RbAlC2O6 (R-3) | optB86b-vdW | computed smallest direct gap: 4.879 eV
LiPtGa₂ (Fm3̄m, no. 225) | r2SCAN+rVV10 | E_form: -0.66 eV per atom
Sr2H3Br (P-3m1) | r²SCAN | a-axis length: 4.164 Å | unit-cell edge length c: 7.223 Å | density: 3.953 g cm⁻³ | average distance from each atom to its closest neighbor: 2.601 Å | mean separation ⟨d⟩ between strontium and its 7 closest neighbors: 2.580 Å
HfC₂ (P6/mmm, no. 191), on the lattice of HfB2 | r2SCAN+SOC | density of states within about 0.2 eV of the Fermi energy: 0.290 states/eV per atom | average electron speed at the Fermi level: 8.543 10⁵ m/s
CdY₂Ag (P4/mmm, no. 123), -2.4% biaxial strain in the (001) plane | optB86b-vdW | density of states within about 0.2 eV of the Fermi energy: 0.968 states/eV per atom | average electron speed at the Fermi level: 3.003 10⁵ m/s | ΔE vs. the undeformed cell: 4.347 meV atom⁻¹ | average in-plane normal stress (+ tensile, − compressive): -0.929 GPa
CoPd₅GeSi₂ (Amm2, no. 38) | PBEsol (remark: without LO-TO splitting) | highest Γ-point phonon frequency: 382 1/cm
Zr₃S₅Se (Cm, no. 8) | HSE06+D3(BJ) | volume: 21.8 Å³/atom
CdZn₄SSe₄ (R3m, no. 160) | GW (G0W0 from PBE) | computed smallest direct gap: 1.778 eV